The (11-20) surface of AgZn2Ga in R3m (5.8 Å film) was studied in PET-MAD-S 1.6 (machine-learned potential), where its surface energy per unit area equals 0.75 J/m². The (100) surface of ScSeS in P21 (7.4 Å film) was studied in MACE-MPA-0 (machine-learned potential) (remark: doubtful: the cells may differ in a second way, such as a distortion that only some of them made, so their differences needn't come from the stated change), where its surface energy per unit area equals 0.44 J/m². The (010) face of Pt4Pd3 in Immm, no. 71 (d_slab = 3.9 Å) was studied in HISS (remark: doubtful: it includes the strain energy of another functional's geometry), where its surface energy per unit area equals 1.76 J/m². The (001) surface of V in Im-3m (8.9 Å film) was studied in PBEsol, where its surface energy per unit area equals 2.67 J/m². In the lab, V (bcc, Im-3m) shows a mean surface energy of 2.5 J/m². The (11-20) face of MoGeO2 in R-3m, no. 166 (d_slab = 4.2 Å) was studied in r2SCAN, where its surface energy per unit area equals 1.25 J/m². Within HSE06, the (100) face of ScCuOS in P4/nmm, no. 129 (d_slab = 10.8 Å) (remark: doubtful: the cells may differ in a second way, such as a distortion that only some of them made, so their differences needn't come from the stated change) is found to have a surface energy per unit area of 0.61 J/m². Within r2SCAN, the (10-10) surface of Mg6La2Ge3 in P-62m (7.1 Å film) is found to have a surface energy per unit area of 0.98 J/m². Within r2SCAN, the (010) face of Cd2Hg2ZnS5 in Cm, no. 8 (d_slab = 6.1 Å) is found to have a surface energy per unit area of 0.41 J/m². The (010) face of MnFeGe in Pmmn, no. 59 (d_slab = 9.4 Å) was studied in LDA (remark: doubtful: it includes the strain energy of another functional's geometry), where its surface energy per unit area equals 2.51 J/m². Within TM, the (100) face of tungsten digermanide (WGe2) in Pnma, no. 62 (d_slab = 12.7 Å) (remark: doubtful: it includes the strain energy of another functional's geometry) is found to have a surface energy per unit area of 2.23 J/m². Within LDA, the (100) surface of Ag2H2F5 in Immm (7.1 Å film) (remark: doubtful: it includes the strain energy of another functional's geometry) is found to have a surface energy per unit area of 0.45 J/m². The (010) face of Ca2YAu2AgIn3 in Amm2, no. 38 (d_slab = 13.5 Å) was studied in r2SCAN, where its surface energy per unit area equals 1.00 J/m². The (010) face of Pt2GeBi in Pbcm, no. 57 (d_slab = 10.9 Å) was studied in rev-vdW-DF2 (remark: doubtful: it includes the strain energy of another functional's geometry), where its surface energy per unit area equals 0.90 J/m². The (100) face of ScPdAuAg in I-4m2, no. 119 (d_slab = 8.0 Å) was studied in r2SCAN+D3(BJ), where its surface energy per unit area equals 1.84 J/m². Within r2SCAN+SOC, the (110) surface of LaYRuCu in F-43m (7.3 Å film) (remark: doubtful: it includes the strain energy of another functional's geometry) is found to have a surface energy per unit area of 1.08 J/m². Within r2SCAN, the (101) face of Hf4SnGe in P4/mcc, no. 124 (d_slab = 4.2 Å) is found to have a surface energy per unit area of 1.78 J/m². The (100) face of La8AgGa2 in C2/m, no. 12 (d_slab = 18.1 Å) was studied in vdW-DF2 (remark: doubtful: it includes the strain energy of another functional's geometry), where its surface energy per unit area equals 0.92 J/m². Within PET-OMat-S (machine-learned potential), the (101) face of Nb4SiBi2 in I4/mcm, no. 140 (d_slab = 11.1 Å) is found to have a surface energy per unit area of 1.39 J/m². The (100) surface of CaRhGa3 in I4mm (12.6 Å film) was studied in HSE06 (remark: doubtful: it includes the strain energy of another functional's geometry), where its surface energy per unit area equals 1.00 J/m². Within MEAM (force field), the (001) surface of PtCu4 in I4/m (3.7 Å film) is found to have a surface energy per unit area of 1.55 J/m². Within PBEsol, the (11-20) surface of CoNiCu3 in R3m (7.4 Å film) is found to have a surface energy per unit area of 2.30 J/m². The (010) face of HfCrSi in Pnma, no. 62 (d_slab = 5.1 Å) was studied in r2SCAN+rVV10 (remark: doubtful: it includes the strain energy of another functional's geometry), where its surface energy per unit area equals 2.55 J/m². The (10-11) face of hexalithium uranate (Li6UO6) in R-3m, no. 166 (d_slab = 5.2 Å) was studied in PET-OMat-S (machine-learned potential), where its surface energy per unit area equals 0.46 J/m². The (010) face of Ag2SiTe3 in Cc, no. 9 (d_slab = 19.9 Å) was studied in PBEsol, where its surface energy per unit area equals 0.30 J/m².